DFT results

face-centered cubic Pt, (110)-oriented surface by r2SCAN => surface energy per unit area 1.90 J m⁻² [expt.: Pt (Fm-3m): mean surface energy = 2.28 J/m² (at the melting point)]
ErSi [Pnma], (110) surface by r2SCAN => surface energy per unit area 1.35 J m⁻²
monoclinic In31NbTe16Se32 [Cm], (110)-oriented surface by r2SCAN+rVV10 => surface energy per unit area 0.42 J m⁻²
rhombohedral ZnHfO3 [R3c], (01-15)-oriented surface by r2SCAN => surface energy per unit area 1.59 J m⁻²
triclinic Li3InNb8O22 [P1], (1-22)-oriented surface by r2SCAN => surface energy per unit area 0.83 J m⁻²
orthorhombic K3Hg8In3 [Immm], (011)-oriented surface by r2SCAN+rVV10 => surface energy per unit area 0.50 J m⁻²
Ti5O [C2/c], (311) surface by r2SCAN => surface energy per unit area 2.13 J m⁻²
monoclinic Nb5Mo5Si6 [Cm], (51-2)-oriented surface by r2SCAN => surface energy per unit area 2.54 J m⁻²
trigonal CoCuSb2 [P-3m1], (10-10)-oriented surface by r2SCAN => surface energy per unit area 0.85 J m⁻²
orthorhombic MnFe4 [Fmmm], (001)-oriented surface by r2SCAN => surface energy per unit area 2.12 J m⁻²
hexagonal Zr5Sn3C [P6_3/mcm], (11-20)-oriented surface by r2SCAN+rVV10 => surface energy per unit area 1.76 J m⁻²
body-centered tetragonal NbO2 [I4_1/a], (110)-oriented surface by r2SCAN => surface energy per unit area 1.23 J m⁻²